Simulation summary

## MoHCp2 adsorbed on Si-terminated Mo5Si3(110)
r2SCAN+rVV10//rev-vdW-DF2 results
remark: the same calculation in rev-vdW-DF2 missed its lab check
formation energy (reference species: Mo(s), CH$_{4}$(g), H$_{2}$(g)): 11.16 eV

## COOH on N(CH$_{3}$)$_{2}$/Mo(110) at a precoverage of 4.5 N(CH$_{3}$)$_{2}$/nm², in-plane cell area 1.12 nm²
optB88-vdW//rev-vdW-DF2 results
remark: the same calculation in rev-vdW-DF2 missed its lab check on clean surfaces; the layer rearranges into a higher form than its reference, and a lower one may exist
formation energy E$_{f}$ with respect to gaseous H$_{2}$O, CH$_{4}$ and H$_{2}$: 0.88 eV
adsorption energy relative to that on the clean surface (positive = destabilized): 0.37 eV

## adsorbed cyclo-CH(O)CHCHCHCH on the (100) surface of iridium
rev-vdW-DF2 results
remark: this method missed its lab check
formation energy E$_{f}$ with respect to gaseous H$_{2}$O, CH$_{4}$ and H$_{2}$: 3.95 eV

## O_i in a-In-Ga-O (In:Ga = 2:1), where, in charge state 0, a peroxide bond joins an O bound to Ga (2.07 Å) and In (2.31, 2.55 Å) with an O bound to In (2.14, 2.19 Å), E$_{F}$ at the conduction band bottom, referenced to half the energy of O$_{2}$
HISS results
remark: a learned potential made the glass; not checked against measurements, and a related check on crystals missed; one site in one model
charged-state formation energy (q = -2): -1.68 eV